Calculated properties

TiO<sub>2</sub> (anatase, 8 f.u.) with 2 of the Ti sites occupied by Er and 1 of the O sites vacant, relaxed to zero stress, lowest-energy configuration sampled, SG P1, axes as in ideal anatase, a ≤ b
functional: DFT (LDA)
remark: the same calculation in r2SCAN+rVV10 missed its lab check; the anatase cell is probably only metastable
soft-mode frequency along a: 540 cm-1
soft-mode frequency along c: 79 cm-1
soft-mode share of the ionic permittivity along a: 0.12
soft-mode share of the ionic permittivity along b: 0.19
soft-mode share of the ionic permittivity along c: 0.11

perovskite NaTaO3, (110) film at +2% biaxial strain, space group Pna21, pseudocubic axes a ≤ b
functional: r2SCAN+rVV10
remark: this method missed its lab check; functionals disagree on how polar it is; the cell is polar, so this may be a frozen ferroelectric's response; its force constants are noisier than usual; r2SCAN+rVV10 missed a lab check of how strain shifts anatase's soft mode; the soft mode is very sensitive to the pseudopotentials
soft-mode frequency along a: 100 cm-1
soft-mode frequency along b: 100 cm-1
soft-mode frequency along c: 64 cm-1
soft-mode share of the ionic permittivity along a: 0.43
soft-mode share of the ionic permittivity along b: 0.43
soft-mode share of the ionic permittivity along c: 0.25

rutile-type TiO<sub>2</sub> with 1 Be and 1 W substituted on the Ti sublattice per 16-formula-unit cell, stress-free P1 cell, most stable atomic arrangement found, axes from the ideal rutile unit cell (a ≤ b)
functional: r2SCAN+rVV10
remark: this method missed its lab check; the rutile cell is partly reconstructed; the rutile cell can't hold a distortion that may lower it; the cell is polar, so this may be a frozen ferroelectric's response; undoped rutile TiO2 comes out much too soft
soft-mode frequency along a: 170 cm-1
soft-mode frequency along b: 160 cm-1
soft-mode frequency along c: 79 cm-1
soft-mode share of the ionic permittivity along a: 0.46
soft-mode share of the ionic permittivity along b: 0.31
soft-mode share of the ionic permittivity along c: 0.35

perovskite BaTiO<sub>3</sub> with 1 Zn and 2 Nb both substituting for Ti per 8 formula units, zero-stress geometry with Cm symmetry, lowest-energy atomic arrangement found, axes chosen so that a<sub>pc</sub> ≤ b<sub>pc</sub> ≤ c<sub>pc</sub>
functional: DFT (LDA)
remark: the same calculation in r2SCAN+rVV10 missed its lab check; the cell is polar, so this may be a frozen ferroelectric's response
soft-mode frequency along a: 93 cm-1
soft-mode frequency along b: 93 cm-1
soft-mode frequency along c: 106 cm-1
soft-mode share of the ionic permittivity along a: 0.15
soft-mode share of the ionic permittivity along b: 0.15
soft-mode share of the ionic permittivity along c: 0.14

rutile TiO2 with 1 Pb for Ti and 2 interstitial H in 16 formula units, lowest arrangement found, stress-free, space group P1, the ideal rutile cell's axes a ≤ b
functional: DFT-PBEsol
remark: the same calculation in r2SCAN+rVV10 missed its lab check; the rutile cell can't hold a distortion that may lower it; the cell is polar, so this may be a frozen ferroelectric's response; undoped rutile TiO2 comes out much too soft
soft-mode frequency along a: 54 cm-1
soft-mode frequency along b: 47 cm-1
soft-mode frequency along c: 68 cm-1

perovskite (BaTiO<sub>3</sub>)_8 containing 1 Ba-site Na and 1 O-site F, zero-stress geometry with Cm symmetry, lowest-energy atomic arrangement found, axes chosen so that a<sub>pc</sub> ≤ b<sub>pc</sub> ≤ c<sub>pc</sub>
functional: DFT (LDA)
remark: the same calculation in r2SCAN+rVV10 missed its lab check; functionals give different space groups; the cell is polar, so this may be a frozen ferroelectric's response
soft-mode frequency along a: 76 cm-1
soft-mode frequency along b: 76 cm-1
soft-mode frequency along c: 89 cm-1
soft-mode share of the ionic permittivity along a: 0.32
soft-mode share of the ionic permittivity along b: 0.32
soft-mode share of the ionic permittivity along c: 0.13